With r2SCAN, we obtain for ZrSi2-type hafnium disilicide a mass per unit volume of 8.00 g/cc, a decomposition energy ΔE_d (compound minus competing phases) of 10 meV per atom and a DOS at E_F of 0.22 per eV per atom. Measurements on it find a density of 8.03 g/cm³ (orthorhombic, theoretical (X-ray) density).
With r2SCAN, we obtain for Na2LiAlH6 in Fm-3m a mass per unit volume of 1.47 g/cc, a decomposition energy ΔE_d (compound minus competing phases) of -10 meV per atom and an atomization energy per atom of 2.44 eV/atom. In the lab, Na2LiAlH6 (Fm-3m) shows a density of 1.405 g/cm³.
Calculations on potassium tetraperoxotantalate (K3Ta(O2)4) in I-42m with r2SCAN yield a mass per unit volume of 3.93 g/cc, a decomposition energy ΔE_d (compound minus competing phases) of 122 meV per atom and an atomization energy per atom of 4.34 eV/atom.
Calculations on antimony selenobromide (SbSeBr) in Pnma with r²SCAN+rVV10 yield a mass per unit volume of 5.37 g/cc, a decomposition energy ΔE_d (compound minus competing phases) of -38 meV per atom and an atomization energy per atom of 2.82 eV/atom. As measured, SbSeBr (Pnma) has a density of 5.57 g/cm³ (298 K, X-ray).
Calculations on SrSmO(BO3) in R32 with PBEsol yield a mass per unit volume of 5.41 g/cc.
With r²SCAN+rVV10, we obtain for K2NiH5 in P4/mmm a mass per unit volume of 2.10 g/cc, a decomposition energy ΔE_d (compound minus competing phases) of 22 meV per atom, an atomization energy per atom of 2.56 eV/atom and a DOS at E_F of 0.10 per eV per atom.
Calculations on cubic perovskite SrWO3 with PBEsol yield a mass per unit volume of 8.52 g/cc and a DOS at E_F of 0.31 per eV per atom.
Calculations on SrCa2(O2)3 in C2 with r2SCAN yield a mass per unit volume of 3.59 g/cc, a decomposition energy ΔE_d (compound minus competing phases) of 25 meV per atom and an atomization energy per atom of 4.67 eV/atom.
Calculations on calcium azide (Ca(N3)2) in Fddd with r2SCAN yield a mass per unit volume of 2.24 g/cc, a decomposition energy ΔE_d (compound minus competing phases) of 86 meV per atom and an atomization energy per atom of 4.60 eV/atom. Measurements on Ca(N3)2 (Fddd) find a density of 2.2 g/cm³.
With r²SCAN+rVV10, we obtain for Pb3SnS3I2 in P3m1 a mass per unit volume of 6.61 g/cc.
With r2SCAN, we obtain for Cs4O in I-43m a mass per unit volume of 2.15 g/cc, an atomization energy per atom of 1.80 eV/atom and a DOS at E_F of 0.586 per eV per atom.
With r2SCAN, we obtain for LiMgIrAl in F-43m a mass per unit volume of 7.28 g/cc, an atomization energy per atom of 3.95 eV/atom and a DOS at E_F of 0.38 per eV per atom.
Calculations on CdCl2 in R-3m with r²SCAN+D4 yield a mass per unit volume of 4.04 g/cc and a decomposition energy ΔE_d (compound minus competing phases) of -135 meV per atom. In experiments on it, the density is 4.05 g/cm³ (given as relative density).
Calculations on BaAg3Sn in I4mm with r2SCAN yield a mass per unit volume of 7.37 g/cc, an atomization energy per atom of 3.07 eV/atom and a DOS at E_F of 0.36 per eV per atom.
With r²SCAN+rVV10, we obtain for calcium magnesium silicide (CaMgSi) in F-43m a mass per unit volume of 2.02 g/cc, a decomposition energy ΔE_d (compound minus competing phases) of 100 meV per atom and an atomization energy per atom of 3.36 eV/atom.
With r²SCAN+rVV10, we obtain for yttrium bromide (YBr3) in P63/m a mass per unit volume of 4.52 g/cc, a decomposition energy ΔE_d (compound minus competing phases) of 33 meV per atom and an atomization energy per atom of 4.30 eV/atom. Experiment gives YBr3 (FeCl3 type, R-3) a density of 3.95 g/cm³. Experiment gives YBr3 (R-3) a cohesive energy of 4.12 eV per atom (heats of formation).
Calculations on Sn4TeSe7 in P3m1 with r²SCAN+rVV10 yield a mass per unit volume of 5.88 g/cc and an atomization energy per atom of 3.34 eV/atom.
With PBEsol, we obtain for BaPdH3 in Pm-3m a mass per unit volume of 6.77 g/cc and a DOS at E_F of 0.15 per eV per atom.
Calculations on scheelite-type thallium perrhenate with r²SCAN+rVV10 yield a mass per unit volume of 7.18 g/cc, a decomposition energy ΔE_d (compound minus competing phases) of -154 meV per atom and an atomization energy per atom of 5.28 eV/atom. Experimentally, TlReO4 (phase not stated) has a density of 6.89 g/cm³.
With r²SCAN+rVV10, we obtain for CsLiTlAsO4 in Cmc21 a mass per unit volume of 5.78 g/cc and an atomization energy per atom of 4.13 eV/atom.
With r2SCAN, we obtain for Hf2Zr3Ir3N in P4/mmm a mass per unit volume of 13.28 g/cc, a decomposition energy ΔE_d (compound minus competing phases) of 111 meV per atom, an atomization energy per atom of 7.29 eV/atom and a DOS at E_F of 0.52 per eV per atom.
Calculations on NaLi3I4 in Pca21 with r²SCAN+rVV10 yield a mass per unit volume of 3.34 g/cc and an atomization energy per atom of 2.84 eV/atom.
Calculations on Tc2O7 in Pbca with r2SCAN yield a mass per unit volume of 3.58 g/cc, a decomposition energy ΔE_d (compound minus competing phases) of -91 meV per atom and an atomization energy per atom of 4.98 eV/atom. As measured, it has a density of 3.5 g/cm³.
Calculations on rhombohedral lead zirconate in R3m with r2SCAN yield a mass per unit volume of 7.81 g/cc, a decomposition energy ΔE_d (compound minus competing phases) of 34 meV per atom and an atomization energy per atom of 6.12 eV/atom. As measured, PbZrO3 (Pbam) has a density of 8.3 g/cm³.